Task: estimate the LAK on r²SCAN geometries result for a Zn atom (bonded to 5 O; 3.02 Å from the defect) at an O vacancy holding one H (charge +1; as H on metal; the missing O was bonded to 3 In and 1 Zn; nearest metals Zn at 1.8 Å, In at 2.2 Å, In at 2.3 Å, In at 2.5 Å and Zn at 3.0 Å) in amorphous InGaZnO4 (remark: such values missed their lab check; a learned potential made the glass).
Answer: ⁶⁷Zn NMR quadrupolar coupling parameter C_Q 18.1 MHz